[r2SCAN] orthorhombic Ba3AgF7 in Cmcm: formation energy = -3.6 eV per atom
[r2SCAN] tetragonal Cu7GaSi2 in I4/mmm: formation energy = 0.0 eV per atom
[r²SCAN+rVV10] triclinic C12H16Cl2O3S in P-1: formation energy = -0.3 eV per atom
[r2SCAN] monoclinic Lu(TeO3)F in P21/m: formation energy = -2.6 eV per atom
[r²SCAN+rVV10] orthorhombic NpH2Br6 in Pnnm: formation energy = -1.0 eV per atom
[r2SCAN] Sc2Cr4Si5 in Ibam: formation energy = -0.5 eV per atom
[r²SCAN+rVV10] monoclinic LiRa2AlS4 in P21/m: formation energy = -1.9 eV per atom
[r2SCAN] orthorhombic Y3NiSi3 in Imm2: formation energy = -0.8 eV per atom
[r2SCAN] orthorhombic CsNaAu2 in Pnma: formation energy = -0.3 eV per atom
[r2SCAN] orthorhombic Ti6MoFe5 in Immm: formation energy = -0.2 eV per atom
[r2SCAN] orthorhombic MgRh6Zn5 in Immm: formation energy = -0.4 eV per atom
[r2SCAN] trigonal Fr2PuF6 in P-3m1: formation energy = -3.5 eV per atom